{"formula": "RbHf4N5", "sg": "R3m", "xc": "r2SCAN meta-GGA", "percentage area of the main crystallographic form in the equilibrium habit [%]": 70, "degree of elongation of the equilibrium particle shape": 1, "sphericity of the Wulff shape": 0.63}
{"formula": "AgZnF4", "sg": "Pc", "xc": "r2SCAN meta-GGA", "percentage area of the main crystallographic form in the equilibrium habit [%]": 52}
{"formula": "RbSc3Hf2N6", "sg": "P-3m1", "xc": "r2SCAN meta-GGA", "percentage area of the main crystallographic form in the equilibrium habit [%]": 53, "degree of elongation of the equilibrium particle shape": 1, "sphericity of the Wulff shape": 0.74}
{"formula": "Sm2RhCu", "sg": "P21/m", "xc": "r2SCAN meta-GGA", "remark": "39% if the elements aren't told apart", "percentage area of the main crystallographic form in the equilibrium habit [%]": 23}
{"formula": "Y3InAs2Te2", "sg": "R3m", "xc": "r2SCAN meta-GGA", "percentage area of the main crystallographic form in the equilibrium habit [%]": 81, "flatness of the Wulff construction": 8.67, "degree of elongation of the equilibrium particle shape": 1}
{"formula": "Ti19GeS36", "sg": "P-3m1", "case": "face: (1 1 0)", "xc": "r2SCAN meta-GGA", "percentage area of the main crystallographic form in the equilibrium habit [%]": 73, "flatness of the Wulff construction": 8.09, "degree of elongation of the equilibrium particle shape": 1, "formation energy at a particle size of 5 nm [eV/atom]": -1.449, "{110} Wulff area fraction [%]": 0.0}
{"formula": "alpha-HfW2O8", "xc": "DFT (PBEsol)", "remark": "with most of the surface rearranged", "percentage area of the main crystallographic form in the equilibrium habit [%]": 42, "flatness of the Wulff construction": 1, "degree of elongation of the equilibrium particle shape": 1, "sphericity of the Wulff shape": 0.95, "formation energy at a particle size of 5 nm [eV/atom]": -2.436}
{"formula": "Zr2CN", "sg": "P4/mmm", "xc": "r2SCAN meta-GGA", "remark": "100% if the elements aren't told apart", "percentage area of the main crystallographic form in the equilibrium habit [%]": 68}
{"formula": "Ta8InTe", "sg": "P42/m", "xc": "r2SCAN+rVV10", "remark": "51% if the elements aren't told apart", "percentage area of the main crystallographic form in the equilibrium habit [%]": 20}
{"formula": "RbHf8N9", "sg": "P-3m1", "xc": "r2SCAN meta-GGA", "percentage area of the main crystallographic form in the equilibrium habit [%]": 81, "degree of elongation of the equilibrium particle shape": 1}
{"formula": "CsLiZn10Al2", "sg": "I4/m", "xc": "r2SCAN+rVV10", "remark": "48% if the elements aren't told apart", "percentage area of the main crystallographic form in the equilibrium habit [%]": 31}
{"formula": "Co2FeTl", "sg": "Cmcm", "xc": "r2SCAN meta-GGA", "remark": "58% if the elements aren't told apart", "percentage area of the main crystallographic form in the equilibrium habit [%]": 41}
{"formula": "GaTiW3Si8N16", "sg": "P-6m2", "xc": "r2SCAN meta-GGA", "percentage area of the main crystallographic form in the equilibrium habit [%]": 95, "flatness of the Wulff construction": 41.52, "degree of elongation of the equilibrium particle shape": 1, "sphericity of the Wulff shape": 0.19}
{"formula": "Nb2CBi2", "sg": "P-3m1", "xc": "r2SCAN meta-GGA", "percentage area of the main crystallographic form in the equilibrium habit [%]": 86, "flatness of the Wulff construction": 12.61, "degree of elongation of the equilibrium particle shape": 1, "sphericity of the Wulff shape": 0.39}
{"formula": "KTl3Zn2B4O10", "sg": "P1", "xc": "r2SCAN meta-GGA", "percentage area of the main crystallographic form in the equilibrium habit [%]": 56}
{"formula": "Sc37Si30S7", "sg": "Amm2", "xc": "r2SCAN meta-GGA", "percentage area of the main crystallographic form in the equilibrium habit [%]": 66, "degree of elongation of the equilibrium particle shape": 1.14}
{"formula": "Ti4C3Cl", "sg": "P63/mmc", "xc": "r2SCAN meta-GGA", "percentage area of the main crystallographic form in the equilibrium habit [%]": 92, "degree of elongation of the equilibrium particle shape": 1}
{"formula": "NaLi6MgV8B18F2", "sg": "P3m1", "xc": "r2SCAN meta-GGA", "percentage area of the main crystallographic form in the equilibrium habit [%]": 77, "degree of elongation of the equilibrium particle shape": 1}
{"formula": "CsZr3N4", "sg": "R-3m", "xc": "r2SCAN+rVV10", "percentage area of the main crystallographic form in the equilibrium habit [%]": 63, "degree of elongation of the equilibrium particle shape": 1, "sphericity of the Wulff shape": 0.59, "formation energy at a particle size of 5 nm [eV/atom]": -1.515}
{"formula": "Rb2Ca3Si4Te4O24", "sg": "R-3", "xc": "r2SCAN+rVV10", "percentage area of the main crystallographic form in the equilibrium habit [%]": 73}
{"formula": "K2W4O13", "sg": "P-3", "xc": "r2SCAN+rVV10", "remark": "with most of the surface rearranged", "percentage area of the main crystallographic form in the equilibrium habit [%]": 55, "degree of elongation of the equilibrium particle shape": 1, "formation energy at a particle size of 5 nm [eV/atom]": -2.297}
{"formula": "ZrNb5C6", "sg": "C2/m", "xc": "r2SCAN meta-GGA", "remark": "100% if the elements aren't told apart", "percentage area of the main crystallographic form in the equilibrium habit [%]": 67}
{"formula": "RbNa2Al4Ti6N13", "sg": "P-3m1", "xc": "r2SCAN+rVV10", "percentage area of the main crystallographic form in the equilibrium habit [%]": 65, "degree of elongation of the equilibrium particle shape": 1, "sphericity of the Wulff shape": 0.69, "formation energy at a particle size of 5 nm [eV/atom]": -1.377}
{"formula": "TiRu7O16", "sg": "Immm", "xc": "r2SCAN meta-GGA", "remark": "58% if the elements aren't told apart", "percentage area of the main crystallographic form in the equilibrium habit [%]": 41}
{"formula": "Nd8Y4Mg4O20BrCl3", "sg": "P1", "xc": "r2SCAN+rVV10", "percentage area of the main crystallographic form in the equilibrium habit [%]": 71}
{"formula": "Sc4AsSe3", "sg": "I4/mmm", "xc": "r2SCAN+rVV10", "remark": "97% if the elements aren't told apart", "percentage area of the main crystallographic form in the equilibrium habit [%]": 63}
{"formula": "Co3Ir7", "sg": "C2/m", "xc": "r2SCAN meta-GGA", "remark": "73% if the elements aren't told apart", "percentage area of the main crystallographic form in the equilibrium habit [%]": 40}
{"formula": "La6As2Te3Se", "sg": "C2/m", "xc": "r2SCAN+rVV10", "remark": "99% if the elements aren't told apart", "percentage area of the main crystallographic form in the equilibrium habit [%]": 65}
{"formula": "AgTa3V2O13", "sg": "P1", "xc": "r2SCAN+rVV10", "remark": "with most of the surface rearranged", "percentage area of the main crystallographic form in the equilibrium habit [%]": 26}
{"formula": "Sn2GeMo3O12", "sg": "Pnma", "case": "face: (0 3 1)", "xc": "r2SCAN meta-GGA", "percentage area of the main crystallographic form in the equilibrium habit [%]": 77, "flatness of the Wulff construction": 1.15, "{031} Wulff area fraction [%]": 0.0}
{"formula": "Fe6CoAl", "sg": "P4/mmm", "xc": "r2SCAN meta-GGA", "remark": "38% if the elements aren't told apart", "percentage area of the main crystallographic form in the equilibrium habit [%]": 22}
{"formula": "AlF3", "sg": "P-1", "xc": "r2SCAN meta-GGA", "remark": "with most of the surface rearranged", "percentage area of the main crystallographic form in the equilibrium habit [%]": 57}